HSE predicts that an AuPtCa2(010) slab (Amm2, #38) (5.8 Å film) has a density of states within about 0.2 eV of the Fermi level of 0.304 states/eV per atom.
HSE gives a (110)-oriented slab of Ni2W (about 11 Å thick ({111} on the underlying cubic axes), with Fe for the outermost Ni) a density of states within about 0.2 eV of the Fermi level of 0.453 states/eV per atom, a spin polarisation near the Fermi level of -13.39 % and a largest spin moment on one atom of 2.971 μB.
HSEsol gives a SnInHf4(101) slab (P4/mcc, #124) (4.3 Å film) a density of states within about 0.2 eV of the Fermi level of 0.920 states/eV per atom.
vdW-DF-cx predicts that a FeNi(100) slab (P4/nmm, #129) (4.9 Å film) has a density of states within about 0.2 eV of the Fermi level of 1.373 states/eV per atom, a spin polarisation near the Fermi level of -69.53 % and a largest spin moment on one atom of 2.886 μB.
r²SCAN gives a ZnTi3N(10-10) slab (P63/mmc, #194) (4.9 Å film) a density of states within about 0.2 eV of the Fermi level of 1.233 states/eV per atom.
r²SCAN predicts that a PtV11(001) slab (Immm, #71) (12.4 Å film) has a density of states within about 0.2 eV of the Fermi level of 1.123 states/eV per atom.
r²SCAN gives a (010)-oriented slab of Ni2Pt (about 11 Å thick, with Pd for the outermost Ni) a density of states within about 0.2 eV of the Fermi level of 0.989 states/eV per atom, a spin polarisation near the Fermi level of -64.06 % and a largest spin moment on one atom of 1.004 μB.
DFT-LDA predicts that a CuAgScY(110) slab (P4mm, #99) (11.9 Å film) has a density of states within about 0.2 eV of the Fermi level of 0.842 states/eV per atom.